DFT results

WMo3N4 (space group P-3m1), Nb substituting for W, 1 in 4 | r2SCAN meta-GGA | substitution energy: -2.16 eV
LiPd₂Sn (space group Fm3̄m), point defect Zn_{Li}, 1 in 8 | PET-OMat-S (machine-learned potential) | substitution energy: 0.54 eV
ordered Ba₀.₅Sr₀.₅TiO₃ (space group Pm), point defect N_{O} (site 4 of 4), 1 in 18 | DFT (PBEsol) | substitution energy: 5.15 eV
HfSn₄S₇Se₃ (space group P1), point defect Te_{Se} (site 1 of 3), 1 in 6 | PET-OMat-S+D3(BJ) (machine-learned potential) | substitution energy: 0.56 eV
ordered Sn₀.₂Si₀.₈C (space group P3m1), point defect Ga_{Sn}, 1 in 4 | MACE-MPA-0 (machine-learned potential) | substitution energy: -1.34 eV
ZrNbF₆ (space group Fm3̄m), point defect Sc_{Zr}, 1 in 4 | DFT (PBE) | substitution energy: -2.13 eV
CdAl₂Se₄ (space group I4₁/amd), point defect Ag_{Cd}, 1 in 4 | PET-OMAD-S (machine-learned potential) | substitution energy: 1.16 eV
ordered Cd₀.₅Zn₀.₅Te (space group P3m1), point defect Tl_{Cd}, 1 in 9 | DFT (PBEsol) (remark: doubtful) | substitution energy: 1.17 eV